Calculated properties

Eu2Cu(SO4)2(TeO3)2(001) (P-1) (terminated by half a plane of Cu over O) was studied in r2SCAN, where its scalar surface stress ½ Tr f (positive if tensile) equals 0.1 N/m. CaFeGaO4(110) (Cmcm) (terminated by half a plane of Ca over 2 O, from the bulk band edges) was studied in r²SCAN+U, where its ionization energy equals 4.21 eV. Interstitial H in YZnPO (R-3m) (in the growth that favours it most) was studied in r²SCAN with HSE06 band edges, where its defect formation energy at the valence band maximum (q = +1) equals 1.32 eV and its defect formation energy at the valence band maximum (q = -1) equals 1.78 eV. Within r²SCAN+rVV10, a neutral Zn vacancy (V_Zn) in BaZn2Sb2 (Pnma) (Wyckoff position 4c at (0.1, 0.25, 0.45), Zn-rich limit) is found to have a ΔEf of 0.44 eV.